MS1 predicts that BeCd2O3 [Imm2] (-2.4% biaxial strain in the (001) plane) has a computed Eg of 0.78 eV. PBEsol+D3 predicts that rhombohedral CaMgBiBr [#166] (on the lattice of CaMgBiI) has a computed min. direct gap of 1.445 eV. r²SCAN predicts that α-SnS [Pnma] (-2.25% biaxial strain in the (001) plane) has a computed Eg of 1.05 eV. When unstrained SnS (orthorhombic, Pnma) is measured, the band gap is 1.1 eV (approximate). MS0 gives rhombohedral Al3B2As5 [#160] (+2.4% biaxial strain in the (10-10) plane) a computed min. direct gap of 0.928 eV.